{"formula": "a free-standing (010) film of 6 cation layers cut from monoclinic (P21/c) ZrO2", "case": "with 1 HCl taken up on each face per 27 Å² cell", "xc": "one-shot HSE06 on r2SCAN+rVV10 orbitals and geometries", "remark": "not checked against measurements; sensitive to the arrangement of H", "change in ionisation energy from the bare film (from the bulk band edge, mean of both faces) [eV]": 0.29}
{"formula": "slab model of the monoclinic HfO2 (100) surface (P21/c, free-standing, 6 cation layers)", "case": "with 4 H2O taken up on each face per 27 Å² cell", "xc": "one-shot HSE06 on r2SCAN+rVV10 orbitals and geometries", "remark": "not checked against measurements; some molecules are loosely bound and turn easily; sensitive to the arrangement of H", "change in ionisation energy from the bare film (from the bulk band edge, mean of both faces) [eV]": -0.20}